B-tantalum(V) oxide, Sc on the Ta site (Sc<sub>Ta</sub>)
functional: DFT (r2SCAN)
shortest Sc–O separation, defect charge 0: 1.96 angstrom
Δr(Sc) from the lattice site, q = 0: 0.23 angstrom
shortest Sc–O separation, defect charge -1: 2.01 angstrom
Δr(Sc) from the lattice site, q = -1: 0.15 angstrom

alpha-gallia (R-3c), Sc on the Ga site (Sc<sub>Ga</sub>)
functional: DFT (r2SCAN)
remark: this charge state isn't settled
shortest Sc–O separation, defect charge +1: 1.97 angstrom
Δr(Sc) from the lattice site, q = +1: 0.10 angstrom

hexagonal La2O3 (P-3m1), Sc on La's site
functional: DD-RSH-CAM
shortest Sc–O separation, defect charge -2: 1.97 angstrom
Δr(Sc) from the lattice site, q = -2: 0.51 angstrom

rhombohedral IGZO (R3m), Sc on the Ga site (Sc<sub>Ga</sub>)
functional: DFT (r2SCAN)
remark: this charge state isn't settled
shortest Sc–O separation, defect charge +1: 1.99 angstrom
Δr(Sc) from the lattice site, q = +1: 0.03 angstrom

anatase TiO2 (I41/amd), Sc on Ti's site
functional: DFT (r2SCAN)
shortest Sc–O separation, defect charge +3: 1.93 angstrom
Δr(Sc) from the lattice site, q = +3: 0.14 angstrom

polar orthorhombic zirconium oxide, Sc on the Zr site (Sc<sub>Zr</sub>)
functional: DD-RSH-CAM
shortest Sc–O separation, defect charge +1: 2.01 angstrom
Δr(Sc) from the lattice site, q = +1: 0.29 angstrom
shortest Sc–O separation, defect charge -1: 2.07 angstrom
Δr(Sc) from the lattice site, q = -1: 0.03 angstrom

quartz (silicon(IV) oxide) (P3<sub>2</sub>21), Sc on the Si site (Sc<sub>Si</sub>)
functional: hybrid DFT (HSE06)
remark: this charge state isn't settled
shortest Sc–O separation, defect charge +3: 1.85 angstrom
Δr(Sc) from the lattice site, q = +3: 2.01 angstrom
shortest Sc–O separation, defect charge +2: 1.88 angstrom
Δr(Sc) from the lattice site, q = +2: 1.87 angstrom
shortest Sc–O separation, defect charge +1: 1.86 angstrom
Δr(Sc) from the lattice site, q = +1: 1.56 angstrom

bixbyite indium sesquioxide (Ia-3), Sc on the In site (Sc<sub>In</sub>), 24d Wyckoff site with 6 oxygen neighbors, average site–O distance 2.19 Å
functional: DFT (r2SCAN)
remark: this charge state isn't settled
shortest Sc–O separation, defect charge +2: 2.08 angstrom
Δr(Sc) from the lattice site, q = +2: 0.21 angstrom